Calculated properties

[r2SCAN+rVV10 on rev-vdW-DF2 geometries] bare Co(0001), ordered monolayer of the phosphonic acid C12H27O3P (R-PO(OH)2 → RPO3H* + ½ H2, R = dodecyl), 3.17 molecules per nm², 1 per cell (remark: not checked against measurements; uncertain by about 0.2 μB): change in the ferromagnetic slab's spin magnetic moment on monolayer formation = 0.4 μB per molecule